Within r²SCAN+rVV10, the etch step (*N)2(*NH)SiCl + H2O(g) → (*N)2SiCl(OH)···*NH2 (H2O adding across the Si-N back bond (to *NH)) on (0001)-oriented β-Si$_{3}$N$_{4}$ capped with Cl and NH at respective areal densities of 6.0 and 6.0 per nm² (1.50 nm² cell) (remark: other bonds change too; the product isn't quite the equation's) is found to have a zero-point correction to the reaction energy (from the separated reactants to the product) of 0.12 eV.